Calculated properties

With HSE06, we obtain for Sr3PbHf4Ge4O20 [C2] a theoretical energy band gap of 5.11 eV. Calculations on RaPbDyTaO6 [P2_1/c] with r²SCAN (remark: 4f levels left out) yield a theoretical energy band gap of 4.05 eV. Calculations on La6O6(O2)5 [C2/m] with HSE06 yield a theoretical energy band gap of 1.16 eV. Calculations on Pr(SH)2Br [P2_1/m] with HSE06 (remark: 4f levels left out) yield a theoretical energy band gap of 3.54 eV. Calculations on Li4Al3Te6I [R3] with HSE06 yield a theoretical energy band gap of 3.47 eV. With HSE06, we obtain for YZr9O20 [P1] a theoretical energy band gap of 2.19 eV. Calculations on VMn [Pm-3m] with r²SCAN yield a theoretical energy band gap of 0.00 eV. With r2SCANh, we obtain for PtZn2Si [I-42d] a theoretical energy band gap of 0.00 eV. With r2SCAN+U, we obtain for TiWO4 [Cmmm] a theoretical energy band gap of 0.35 eV. Calculations on ordered CdSe0.25S0.75 [P-43m] with DD-RSH-CAM with spin-orbit coupling yield a theoretical energy band gap of 2.41 eV. Calculations on MgAl2SiAs4 [I-42m] with G0W0 with spin-orbit coupling yield a theoretical energy band gap of 2.27 eV. Calculations on ordered Mg0.2Cd0.8O [C2/m] with HSE06 yield a theoretical energy band gap of 1.49 eV. Calculations on KB3Se5 [P2_12_12] with r²SCAN yield a theoretical energy band gap of 2.47 eV. Calculations on Li2MgHfNb2W3O18 [P3] with HSE06 yield a theoretical energy band gap of 4.58 eV. Calculations on ordered KGeTa0.5Nb0.5O5 [P-1] with GW (G₀W₀@r2SCAN) yield a theoretical energy band gap of 5.32 eV. With DD-r2SCANH with spin-orbit coupling, we obtain for Cs2TiSnW2O8(AsO4)2 [P1] a theoretical energy band gap of 6.55 eV. With r2SCAN+rVV10, we obtain for NaC4 [R-3m] a theoretical energy band gap of 0.00 eV. Calculations on GaSi2Se [P-3m1] with HSE06 yield a theoretical energy band gap of 1.43 eV. With HSE06, we obtain for In6WO12 [R-3] a theoretical energy band gap of 3.71 eV. With HSE06, we obtain for MgZnS2 [R3m] a theoretical energy band gap of 3.58 eV. With an optimally tuned hybrid with spin-orbit coupling, we obtain for In2Ga4O9 [P-3c1] a theoretical energy band gap of 4.30 eV. With HSE06, we obtain for La5Bi3Al8O24 [R3] a theoretical energy band gap of 4.86 eV. With r2SCANh, we obtain for CuTa3O8 [Pmma] a theoretical energy band gap of 2.08 eV. Experiment gives Cs2Cd3Te4 (Ibam) a band gap of 2.45 eV (direct). Calculations on Cs2Cd3Te4 [P4_2/mcm] with HSE06 yield a theoretical energy band gap of 2.08 eV. With HSE06, we obtain for Ba3CeRuO6 [R-3c] a theoretical energy band gap of 1.66 eV. With HSE06+D3, we obtain for Na4CaBi2 [P21/m] a theoretical energy band gap of 0.66 eV. With HSE06, we obtain for ordered PbSn0.5Ge0.5Te2 [Cm] a theoretical energy band gap of 0.77 eV. With HSE06, we obtain for NaAuO2 [Cmcm] a theoretical energy band gap of 2.80 eV. Calculations on CdAl2Te4 [R-3m] with HSE06+D3 yield a theoretical energy band gap of 1.04 eV. With HSE06, we obtain for Cs2Cd7SnSe10 [C2/c] a theoretical energy band gap of 1.82 eV. With r²SCAN, we obtain for LiN3 [C2/m] a theoretical energy band gap of 4.14 eV. As measured, ZnS (P63mc) has a band gap of 3.91 eV (2H, 2 K, gap at Gamma). Calculations on wurtzite ZnS [P6_3mc] with HSE06 yield a theoretical energy band gap of 3.50 eV.